Relaxed structures from a DFT study of Mo on W's site next to P on Se's site in WSe2 (P63/mmc); 2H polytype, at the measured lattice

They can include metastable forms, forms that only their symmetry keeps from distorting, and reference structures, such as a clean host or a free molecule. Many lattices were held, and may come from another functional. Learned potentials proposed many of the starting structures, and made any amorphous part.

A supercell with the defect (1 Mo, 1 P, 79 Se and 39 W atoms, charge -1), relaxed in r2SCAN:
120
Lattice="6.564 -11.3692 0 3.282 0 12.96 -11.487 -8.5269 0" pbc="T T T"
Se -3.281 -18.949 1.574
Se -4.923 -16.106 1.572
Se -1.642 -16.109 1.573
Se -6.565 -13.261 1.574
Se -3.285 -13.263 1.573
Se -0.002 -13.265 1.571
Se 3.281 -13.265 1.571
Se -8.204 -10.421 1.574
Se -4.927 -10.421 1.573
Se -1.645 -10.422 1.573
Se 1.639 -10.422 1.571
Se 4.923 -10.422 1.571
Se -6.566 -7.582 1.574
Se -3.285 -7.581 1.574
Se -0.002 -7.579 1.571
Se 3.281 -7.578 1.571
Se -4.925 -4.739 1.573
Se -1.642 -4.737 1.571
Se 1.641 -4.735 1.573
Se 0.001 -1.895 1.573
W -4.923 -18.001 3.241
W -1.64 -18.002 3.245
W -6.564 -15.158 3.241
W -3.283 -15.158 3.242
W -0.001 -15.159 3.241
W -8.206 -12.314 3.244
W -4.924 -12.314 3.244
W -1.642 -12.316 3.241
W 1.64 -12.317 3.24
W 4.922 -12.317 3.241
W -9.844 -9.475 3.243
W -6.565 -9.474 3.247
W -3.286 -9.475 3.243
W -0.002 -9.474 3.24
W 3.281 -9.474 3.24
W -4.927 -6.633 3.244
W -1.643 -6.632 3.241
W 1.64 -6.631 3.241
W -3.283 -3.79 3.241
W -0.001 -3.79 3.241
Se -3.282 -18.949 4.912
Se -4.924 -16.107 4.91
Se -1.641 -16.106 4.912
Se -6.565 -13.264 4.912
Se -3.283 -13.263 4.912
Se -0.001 -13.264 4.91
Se 3.281 -13.264 4.91
Se -8.203 -10.42 4.919
Se -4.927 -10.419 4.919
Se -1.643 -10.422 4.911
Se 1.64 -10.422 4.909
Se 4.922 -10.422 4.909
Se -6.565 -7.583 4.92
Se -3.284 -7.579 4.912
Se -0.001 -7.579 4.91
Se 3.282 -7.579 4.909
Se -4.925 -4.738 4.911
Se -1.642 -4.737 4.911
Se 1.641 -4.736 4.912
Se 0 -1.895 4.911
Se -3.28 -15.16 8.046
Se 0.002 -15.167 8.047
Se 3.286 -15.165 8.045
Se -1.645 -12.315 8.046
Se 1.643 -12.319 8.043
Se 4.933 -12.318 8.045
Se -0.003 -9.472 8.043
Se 3.284 -9.475 8.043
Se 6.569 -9.476 8.045
Se -1.638 -6.631 8.045
Se 1.649 -6.625 8.045
Se 4.926 -6.629 8.044
Se 0.015 -3.784 8.049
Se -1.623 -18.026 8.056
Se -4.933 -12.292 8.055
Se -3.305 -9.475 8.053
Se -4.934 -6.655 8.054
Se 3.3 -3.762 8.057
Se 1.675 -0.949 8.057
P -6.563 -9.475 8.152
W -1.639 -16.11 9.716
W 1.645 -16.109 9.715
W -3.282 -13.263 9.715
W 0.001 -13.266 9.712
W 3.287 -13.266 9.711
W -4.955 -10.398 9.727
W -1.641 -10.421 9.715
W 1.642 -10.422 9.71
W 4.925 -10.421 9.712
W 8.203 -10.423 9.719
W -6.558 -7.622 9.728
W -3.273 -7.576 9.718
W 0.006 -7.577 9.712
W 3.287 -7.581 9.712
W 6.564 -7.582 9.713
W -1.632 -4.736 9.713
W 1.654 -4.733 9.717
W 4.923 -4.742 9.718
W 0.011 -1.889 9.717
Mo 3.315 -1.878 9.736
Se -1.643 -18.005 11.384
Se -3.281 -15.16 11.381
Se 0.003 -15.161 11.381
Se 3.289 -15.159 11.38
Se -4.925 -12.319 11.383
Se -1.64 -12.316 11.38
Se 1.644 -12.318 11.378
Se 4.927 -12.316 11.38
Se -6.56 -9.475 11.433
Se -3.277 -9.468 11.385
Se 0.002 -9.472 11.379
Se 3.283 -9.476 11.379
Se 6.562 -9.474 11.383
Se -4.913 -6.633 11.386
Se -1.631 -6.628 11.383
Se 1.648 -6.632 11.38
Se 4.926 -6.637 11.383
Se 0.01 -3.786 11.381
Se 3.292 -3.794 11.389
Se 1.643 -0.94 11.389
